Computed values

With SevenNet-0+D3(BJ) (machine-learned potential), we obtain for ordered InTe0.5Se0.5 (space group P-3m1) (remark: without LO-TO splitting) a top zone-centre optical mode of 219 1/cm.